BiAlO2S (P4mm, tetragonal)
functional: HSE06+BSE
refractive index n at 589 nm with electron-hole interaction: 2.773

Mg3BeO4 (P63mc, hexagonal)
functional: HSE06+BSE
refractive index n at 589 nm with electron-hole interaction: 1.791

MgS (P42/mnm, tetragonal)
functional: HSE06+BSE
refractive index n at 589 nm with electron-hole interaction: 2.223
lab value: MgS (Fm-3m): refractive index 2.268 (at 589 nm, 298 K)

HfZrO4 (Cmmm, orthorhombic)
functional: HSE06+BSE
refractive index n at 589 nm with electron-hole interaction: 2.242

8H-SiC (P63mc), +1% biaxial strain in the (0001) plane
functional: HSE06+BSE
refractive index n at 589 nm with electron-hole interaction: 2.738
lab value: unstrained SiC (α, wurtzite, P63mc): refractive index 2.65 (300 K)

AlB3N4 (P-4m2, tetragonal), (001)-plane biaxial strain: +1.2%
functional: HSE06+BSE
refractive index n at 589 nm with electron-hole interaction: 2.159

ScZnGaO4 (Imma)
functional: G0W0+BSE
refractive index n at 589 nm with electron-hole interaction: 2.048

rhombohedral LaAlO3 (R-3c, rhombohedral), +2.4% (10-10) biaxial strain, out-of-plane dimension fixed
functional: HSE06+BSE
refractive index n at 589 nm with electron-hole interaction: 2.153
lab value: unstrained LaAlO3 (R-3c): refractive index 2 (single crystal, at 611 nm)

rock salt BaO (Fm-3m, cubic)
functional: HSE06+BSE
refractive index n at 589 nm with electron-hole interaction: 2.178
lab value: refractive index 1.98 (rock-salt, at 589 nm)

HfO2 (P42/nmc)
functional: HSE06+BSE
refractive index n at 589 nm with electron-hole interaction: 2.227
lab value: HfO2 (phase not stated): refractive index 1.95 (infrared)

AlB2N3 (Cm)
functional: HSE06+BSE
refractive index n at 589 nm with electron-hole interaction: 2.327

sphalerite (ZnS)
functional: HSE06+BSE
refractive index n at 589 nm with electron-hole interaction: 2.521
lab value: refractive index 2.368 (β, cubic, single crystal, at 589 nm)

A-type Y2O3 (P-3m1)
functional: HSE06+BSE
refractive index n at 589 nm with electron-hole interaction: 2.167
lab value: Y2O3 (Ia-3): refractive index 1.92 (mean index)

Zn3Ga3Si2TaO14 (P321, trigonal)
functional: HSE06+BSE
refractive index n at 589 nm with electron-hole interaction: 2.023

NaAuS (Cmcm, orthorhombic)
functional: HSE06+BSE
refractive index n at 589 nm with electron-hole interaction: 2.683

AlB4N5 (Imm2, orthorhombic)
functional: HSE06+BSE
refractive index n at 589 nm with electron-hole interaction: 2.154